{"compound": "fluorinated hexagonal La2O3(0001), with 15.0 F per nm²", "system": "band of the antisymmetric La-F stretch of F bonded to three La (mixed with the antisymmetric La-F stretch of F bonded to four La; La-F stretch of F bonded to three La; 4 modes per cell), 1.2 nm² surface cell", "method": "r²SCAN+rVV10", "remark": "such values missed their lab check in r2SCAN+rVV10; one of several forms of this termination; less sure, as it couples to atoms that were held", "lowest harmonic frequency in the band [cm⁻¹]": 304, "upper end of the band's harmonic frequency range [cm⁻¹]": 341, "ω_harm for an E-field along the surface normal [cm⁻¹]": 335, "harmonic wavenumber ν̃ probed by an in-plane electric field [cm⁻¹]": 319}
{"compound": "(101)-oriented alpha-cristobalite SiO2 with 4.9 Q3 Si-OH surface sites per nm²", "system": "band of the bend of OH bonded to Si (mixed with the motion of the slab's own bonds; Si-O stretch of OH bonded to Si; the lower in wavenumber of 2 such; 2 modes per cell) at the reacting site before the step O-HfCl3* + O → O-HfOCl2* + Cl (earlier: HfCl4 binds at O-H and loses Cl as HCl), 1.6 nm² surface cell", "method": "r²SCAN+rVV10", "remark": "such values missed their lab check in r2SCAN+rVV10; less sure, as it couples to atoms that were held", "lowest harmonic frequency in the band [cm⁻¹]": 858, "upper end of the band's harmonic frequency range [cm⁻¹]": 870, "ω_harm for an E-field along the surface normal [cm⁻¹]": 869, "harmonic wavenumber ν̃ probed by an in-plane electric field [cm⁻¹]": 859}
{"compound": "bare ruthenium (0001) substrate", "system": "band of the symmetric C-H stretch of CH3 bonded to three Ru (2 modes per cell) at the reacting site before the step AlMe2* → AlMe* + Me* (earlier: AlMe3 monomer dissociates at its bond to Me), 1.0 nm² surface cell", "method": "r²SCAN+rVV10", "remark": "such values missed their lab check in r2SCAN+rVV10; one Me had left the Al atom beforehand, which the equation doesn't show; other bonds also changed, which the equation doesn't show", "lowest harmonic frequency in the band [cm⁻¹]": 2754, "upper end of the band's harmonic frequency range [cm⁻¹]": 2773}
{"compound": "hydroxylated α-Al2O3(0001), with 15.3 bridging OH per nm²", "system": "band of the bend of OH bonded to two Al (the highest in wavenumber of 3 such; 3 modes per cell) at the reacting site before the step O-H* + Si(nPr)Cl3 → O-Si(nPr)Cl2* + HCl, 1.4 nm² cell", "method": "r²SCAN+rVV10", "remark": "such values missed their lab check in r2SCAN+rVV10", "lowest harmonic frequency in the band [cm⁻¹]": 910, "upper end of the band's harmonic frequency range [cm⁻¹]": 951, "ω_harm for an E-field along the surface normal [cm⁻¹]": 944, "harmonic wavenumber ν̃ probed by an in-plane electric field [cm⁻¹]": 922}
{"compound": "InGaZnO4 (amorphous, surface OH: 6.9 nm⁻²)", "system": "band of the antisymmetric C-H stretch of CH3 bonded to Ga (4 modes per cell) at the reacting site before the step O-GaMe2* + H2O → O-GaMe(OH)* + CH4 (earlier: GaMe3 binds at O-H and loses Me as CH4), 1.2 nm² surface cell", "method": "r²SCAN+rVV10", "remark": "such values missed their lab check in r2SCAN+rVV10; one small patch, and a learned potential made the glass", "lowest harmonic frequency in the band [cm⁻¹]": 3092, "upper end of the band's harmonic frequency range [cm⁻¹]": 3107}
{"compound": "bare iridium (111) substrate", "system": "band of the rock of CH3 bonded to Pt (6 modes per cell) at the reacting site after the step Pt(MeCp)Me3 → C9H15Pt* + H* (Pt(MeCp)Me3 dissociates at a C-H bond of the ring's methyl), 1.0 nm² surface cell", "method": "r²SCAN+rVV10", "remark": "such values missed their lab check in r2SCAN+rVV10; the product may have lower forms", "lowest harmonic frequency in the band [cm⁻¹]": 806, "upper end of the band's harmonic frequency range [cm⁻¹]": 875}
{"compound": "Si(111) with adsorbed H covering the rest of the surface", "system": "band of the umbrella of SiH3 bonded to Si (2 modes per cell) at the reacting site after the step Si2H6(g) → SiH3* + SiH3* (at two neighbouring top atoms (bare Si and bare Si)), 1.2 nm² surface cell", "method": "r²SCAN+rVV10", "remark": "the product may have lower forms", "lowest harmonic frequency in the band [cm⁻¹]": 848, "upper end of the band's harmonic frequency range [cm⁻¹]": 870}